With HSE06 on r²SCAN geometries, we obtain for an O vacancy (charge +1; the missing O was bonded to 1 In and 3 Zn; nearest metals In at 2.1 Å, Zn at 2.1 Å, Zn at 2.4 Å, Zn at 3.0 Å and Zn at 3.1 Å) in a-InGaZnO<sub>4</sub> (low density, 4.75 g/cc) (remark: not checked against measurements; a learned potential made the glass; it may ionize in a larger cell; this form is never the stable one in HSE06) an In, Ga and H hyperfine-induced ESR width (SD of the full spectrum about its centre) of 567.7 mT, an rms EPR linewidth ΔB<sub>rms</sub> (whole pattern, In, Ga and H hyperfine structure, top-contributing nucleus left out) of 34.1 mT and a spin PR (fraction of the ~170-atom supercell) of 0.034.